* wurtzite AlN, substitutional titanium on the aluminum site (TiAl), charge 0, spin 1/2, about Cs symmetry, nucleus: N with 3 Al at 1.87 to 1.90 Å and 1 Ti at 1.96 Å, 1.96 Å from the atom with the most spin: HSE isotropic ¹⁴N hyperfine coupling a -2.89 MHz, axial ¹⁴N hyperfine coupling b (A∥ = a + 2b) -0.35 MHz, quadrupole coupling eQVzz/h of ¹⁴N -0.85 MHz, field-gradient asymmetry η 0.28, net spin on the atom (in its Voronoi cell) 0.002 electrons, net s spin on the atom (in its PAW sphere) -0.001 electrons